Computed values

At the PET-OMat-S (machine-learned potential) level, TaPtGa (space group P6<sub>3</sub>/mmc) shows a formation energy per atom of -0.50 eV atom⁻¹.
According to DFT-r2SCAN, TiRh<sub>2</sub>Zn (space group Fm-3m) has a mass per unit volume of 9.594 g/cc, a nearest-neighbor distance averaged over all atoms of 2.618 Å, a unit-cell edge length a of 6.045 Å and a mean Ti-site bond distance (CN = 12) of 2.753 Å.
According to N12-SX, Cu3TaS3Te (space group R3m) has a calculated VBM–CBM gap of 2.53 eV.
According to QSGW, LaAuS<sub>2</sub> (space group C2/m) has a calculated minimum direct band gap of 3.355 eV.